{"formula": "the Σ57 (871)[-111] symmetric tilt grain boundary in fcc Rh", "xc": "r2SCAN", "remark": "a lower structure may exist", "minimum Rh-Rh internuclear distance [angstrom]": 2.45}